Formula	Space group	Method	Result
Ta3Fe2OsSb3	I-4m2, #119	DFT-r2SCAN	density 12.31 g/cm3; energy relative to competing phases 20 meV/atom; cohesive energy (E_coh) 5.66 eV atom⁻¹
Li5Sb4	C2/m, #12	r²SCAN+rVV10	density 4.45 g/cm3; cohesive energy (E_coh) 2.59 eV atom⁻¹; density of states at the Fermi level 0.277 per eV per atom
Na5SnSb4	P4/m, #83	r²SCAN+rVV10	density 4.72 g/cm3; energy relative to competing phases 54 meV/atom; cohesive energy (E_coh) 2.41 eV atom⁻¹; density of states at the Fermi level 0.30 per eV per atom
KGeF3	Pnma	DFT-r2SCAN	density 3.04 g/cm3; energy relative to competing phases 76 meV/atom; cohesive energy (E_coh) 4.10 eV atom⁻¹